HfMo2SiC4 (P3m1) by DFT-r2SCAN => volume 12.8 Å³ per atom
ZrAu₆Al (P4/mmm) by EAM (force field) (remark: doubtful: it relaxed to a cell whose proportions differ from the given one's by over 8%) => volume 18.2 Å³ per atom